DFT results

According to rev-vdW-DF2, antifluorite lithium telluride in No. 225 has a lattice constant a of 6.490 Å. When Li2Te (Fm-3m) is measured, a = 6.5 Å (fluorite, X-ray diffraction). At the AM05 level, epsilon-FeSi in P213 shows a magnetization M of 0.00 μ_B/atom. In the lab, FeSi (phase not stated) shows a saturation moment per atom of 0.1 μB (5 K, disordered alloy, per Fe atom, magnetisation measurements).